{"compound": "ScCuSn", "space_group": "P63mc", "system": "on the lattice of ScPtSn", "method": "DFT-PBEsol", "remark": "doubtful", "resistivity ρ at 300 K [micro-ohm cm]": 20}
{"compound": "Zr3Nb2TiN6", "space_group": "P3m1", "method": "DFT-PBEsol", "remark": "doubtful", "resistivity ρ at 300 K [micro-ohm cm]": 67}
{"compound": "VW3CN3", "space_group": "No. 25", "method": "DFT-PBEsol", "resistivity ρ at 300 K [micro-ohm cm]": 17}
{"compound": "HfNbAl4", "space_group": "F-43m", "method": "DFT-PBEsol", "resistivity ρ at 300 K [micro-ohm cm]": 21}
{"compound": "LaYGaSi", "space_group": "Amm2", "method": "DFT (r2SCAN)", "resistivity ρ at 300 K [micro-ohm cm]": 69}
{"compound": "La2IrPd", "space_group": "No. 38", "method": "DFT (r2SCAN)", "resistivity ρ at 300 K [micro-ohm cm]": 24}
{"compound": "CaZn2GaAl", "space_group": "No. 44", "method": "DFT-PBEsol", "resistivity ρ at 300 K [micro-ohm cm]": 12}
{"compound": "CuNi2InSb", "space_group": "P3m1", "method": "DFT-PBEsol", "resistivity ρ at 300 K [micro-ohm cm]": 10}
{"compound": "W3Ti", "space_group": "No. 25", "method": "DFT (r2SCAN)", "resistivity ρ at 300 K [micro-ohm cm]": 63}
{"compound": "Sc2RuIn", "space_group": "No. 123", "method": "DFT-PBEsol", "resistivity ρ at 300 K [micro-ohm cm]": 14}
{"compound": "delafossite PdCoO2", "space_group": "No. 166", "system": "under uniaxial strain of +1.5% in the [0001] direction", "method": "DFT (r2SCAN)", "resistivity ρ at 300 K [micro-ohm cm]": 5, "measured": "unstrained PdCoO2 (delafossite, R-3m): resistivity 2 μΩ cm (in the basal plane, 298 K)"}
{"compound": "Sc2RuAl", "space_group": "No. 225", "system": "at the lattice parameters of Sc2RuCo", "method": "DFT (r2SCAN)", "resistivity ρ at 300 K [micro-ohm cm]": 17}